DFT results

Calculations on the second transition state in the aqueous cleavage of the Ge-O bond of Ge(GeH3)(OH)2-OGeH3 (a cluster model of germanium's native oxide) by HF with H3O⁺ (3 further explicit waters, etchant at 1 mol/L, its parts already together, associative path; at this point: H transfer) with ωB97M-V/SMD//B3LYP-D4 yield a Ge-O Wiberg bond order (bond to the leaving group) of 0.29, an IAO partial charge of the central Ge of 1.36 e and an IAO atomic charge on the departing O atom of -0.81 e.

With ωB97M-V/SMD//B3LYP-D4, we obtain for the second transition state in the aqueous cleavage of the Ge-O bond of Ge(OH)3-OSiH3 (a cluster model of SiGe's oxide) by HF2⁻ (no further explicit waters, etchant at 1 mol/L, associative path; at this point: Ge-O breaks and H transfer) a Ge-O Wiberg bond order (bond to the leaving group) of 0.16, an IAO partial charge of the central Ge of 1.80 e and an IAO atomic charge on the departing O atom of -0.92 e.

With ωB97M-V/SMD//B3LYP-D4, we obtain for the first intermediate in the aqueous cleavage of the Ge-O bond of Ge(OH)-OGeOH (a cluster model of GeO) by HF (3 further explicit waters, etchant at 1 mol/L, associative path; at this point: adduct) a Ge-O Wiberg bond order (bond to the leaving group) of 0.70, an IAO partial charge of the central Ge of 0.90 e, an IAO atomic charge on the departing O atom of -0.89 e and a Wiberg index of the Ge–F bond just formed of 0.59.